{"formula": "substrate-free Hf0.5Zr0.5O2 film with a thickness of 8 cation layers, cut parallel to the (101) plane of the polar Pca21 crystal", "case": "polar axis c, Hf and Zr in alternate planes, at +3% biaxial strain, with 1 × (OH⁻ added on the positive face and H⁺ added on the negative face) per 39 Å² cell", "xc": "r2SCAN+rVV10", "remark": "not checked against measurements; sensitive to the arrangement of H; the k-mesh can miss a band edge", "depth of the bulk conduction band minimum below the vacuum level of the positive polar face [eV]": 3.05, "EA (bulk band edge, negative polar face) [eV]": 1.38}